Computed values

formula	method	E_g (QSGW with vertex corrections) [eV]	minimum vertical gap E_g,dir at the vertex-corrected QSGW level [eV]
tetragonal silicon disulfide	QSGW with the vertex	4.78	4.88